DFT results

## Mn3Ru3In2C2 (P-4m2)
MACE-MPA-0 (machine-learned potential) results
mean atomic volume: 13 Å3/atom

## Pb2FeTaO6 (Fm-3m), +1% uniaxial deformation along [111]
DFT-PBEsol results
remark: not the ground state
mean atomic volume: 13 Å3/atom

## GePb2C2 (R3m)
PET-OMAD-S (machine-learned potential) results
mean atomic volume: 18 Å3/atom

## Al2NP (R3m), (0001) biaxial strain, ε = -0.75%
CHGNet 0.3.0 (machine-learned potential) results
remark: doubtful: it relaxed to a cell whose proportions differ from the given one's by over 8%
mean atomic volume: 15 Å3/atom

## Mg3O2Te (P-3m1)
revPBE results
mean atomic volume: 15 Å3/atom

## Mg2InVO6 (Cc), (001) biaxial strain, ε = +2%
DFT-PBE results
mean atomic volume: 13 Å3/atom

## WSbBr (P-6m2)
PBE+D3(BJ) results
mean atomic volume: 21 Å3/atom

## barium monoferrite (BaFe2S4), (001) biaxial strain, ε = +1.6%
DFT-PBE results
mean atomic volume: 23 Å3/atom